Computed values

| compound | symmetry | case | functional | remark | result |
|---|---|---|---|---|---|
| Ti3Nb2C4 | C2/m | - | r2SCAN | - | vibrational contribution to the free energy at 50 K 76 meV atom⁻¹; vibrational contribution to the free energy at 100 K 76 meV atom⁻¹; vibrational contribution to the free energy at 200 K 70 meV atom⁻¹; vibrational contribution to the free energy at 298 K 58 meV atom⁻¹; vibrational contribution to the free energy at 600 K -14 meV atom⁻¹; vibrational contribution to the free energy at 1000 K -163 meV atom⁻¹ |
| fresnoite (TiBa2Si2O8) | - | - | r2SCAN | - | Fröhlich polaron constant α of conduction electrons 10.1; hole Fröhlich coupling constant 8.12; ⟨ħω_LO⟩ 43 meV |
| SnCdCu2Te3S | Cm | - | r2SCAN + spin-orbit coupling | The undoped crystal's own electrons and holes change the coefficient by 10 μV/K or more up to 10¹⁸ per cm³ at 300 K, up to 10¹⁹ at 600 K and up to 10²⁰ at 900 K, and the second set's often at heavier doping and lower temperature too. Those values, of which some even have their sign reversed, hang on the gap, and on giving electrons and holes the same relaxation time. r2SCAN usually makes a gap too narrow. HSE06 gives these bands a gap of 0.62 eV | intrinsic carrier concentration at 300 K 5.7e+17 cm⁻³; intrinsic carrier concentration at 600 K 6e+18 cm⁻³; intrinsic carrier concentration at 900 K 2e+19 cm⁻³ |
| Ga2MgTe2Se2 | P1 | - | r2SCAN+rVV10 | without LO-TO splitting | maximum zone-center phonon frequency (no LO-TO splitting) 286 cm-1 |
| barium strontium titanium oxide BaSrTiO4 | I4mm | conduction electrons | HSE06 + spin-orbit coupling | - | absolute Seebeck coefficient S(T = 600 K) at doping level N = 1e+18 cm⁻³ -600 uV/K; absolute Seebeck coefficient S(T = 600 K) at doping level N = 1e+19 cm⁻³ -402 uV/K; absolute Seebeck coefficient S(T = 600 K) at doping level N = 1e+20 cm⁻³ -204 uV/K; absolute Seebeck coefficient S(T = 600 K) at doping level N = 1e+21 cm⁻³ -40 uV/K |
| potassium palladium chloride K2PdCl4 | P4/mmm | at 300 kelvin | r2SCAN+rVV10 | - | lattice contribution to the thermal conductivity along a within one grain of size 100 nm 0.83 W/(m K); lattice contribution to the thermal conductivity along b within one grain of size 100 nm 0.83 W/(m K); lattice thermal conductivity κ_L of an individual 100 nm crystallite along the c axis 0.72 W/(m K) |
| FeCaOSe | Pnma | at 300 kelvin | r2SCAN | - | lattice thermal conductivity 4.9 W/(m K); isotopically pure lattice thermal conductivity 5.0 W/(m K); lattice thermal conductivity including grain-boundary scattering (100 nm grains) 3.0 W/(m K); lattice contribution to the thermal diffusivity 2.5 mm²/s; isochoric heat capacity Cv 1.95 MJ/(m³ K); anharmonic phonon line width in % of frequency (heat-capacity-weighted average) 1.7 |
| Bi2O2Se | I4/mmm | O 1s core level, reference: IrO2, in space group 136 | r2SCAN | - | core-level binding energy referenced to the VBM 528.96 eV; XPS binding energy shift -1.04 eV; initial-state shift -1.47 eV; final-state relaxation component of ΔBE 0.43 eV |
| Na3POS3 | Cmc21 | at 300 kelvin | r2SCAN | - | cutoff frequency for 50% of the phonon heat transport in 100 nm grains 47 cm-1; cutoff frequency for 90% of the phonon heat transport in 100 nm grains 538 cm-1 |
| SnGe7Te8 | R3m | - | r2SCAN+rVV10 | - | compressive thermal stress along a per unit temperature rise in a fixed cell at 300 K 2.1 MPa/K; b-axis thermal pressure coefficient at 300 K 2.1 MPa/K; temperature derivative of thermal pressure in the c direction at 300 K 1.0 MPa/K |
| calcium titanium oxide Ca2Ti3O8 | C2/m | conduction electrons | HSE06 + spin-orbit coupling | - | absolute Seebeck coefficient S(T = 300 K) at doping level N = 1e+18 cm⁻³ -625 uV/K; absolute Seebeck coefficient S(T = 300 K) at doping level N = 1e+19 cm⁻³ -428 uV/K; absolute Seebeck coefficient S(T = 300 K) at doping level N = 1e+20 cm⁻³ -240 uV/K; absolute Seebeck coefficient S(T = 300 K) at doping level N = 1e+21 cm⁻³ -106 uV/K |
| strontium bismuth telluride Sr2Bi2Te5 | P-3m1 | at 600 kelvin | r2SCAN+rVV10 | - | lattice contribution to the thermal conductivity parallel to a 1.1 W/(m K); lattice thermal conductivity along the b axis 1.1 W/(m K) |
| CaNi2FeP3O12 | Imma | at 600 kelvin | r2SCAN+U | - | median MFP of heat-carrying phonons 11 nm; median velocity of the phonons responsible for heat conduction 3.6 km/s; thermal-conductivity-weighted median phonon lifetime 2.3 ps |
| lead zirconium titanium oxide Pb2ZrTiO6 | I4mm | - | r2SCAN | - | hole Fröhlich coupling constant 2.3; Fröhlich coupling constant α_e 3.5 |
| aragonite-type LaBO3 | - | at 600 kelvin | r2SCAN | - | third-order force as a percentage of the second-order force for classical thermal displacements 19; percentage contribution of four-phonon processes to the scattering of heat-carrying phonons 13; percentage of lattice thermal conductivity from wave-like tunnelling 19 |
| silver gold sulfide AgAuS2 | C2/m | - | r2SCAN+rVV10 | - | average phonon frequency 178 cm-1; Θ_D from the first moment of the phonon DOS 342 K; largest gap in the vibrational density of states (VDOS) 47 cm-1; zero-point energy correction 33.2 meV atom⁻¹; constant-volume specific heat (Cv, 298 K) 0.249 J/g·K |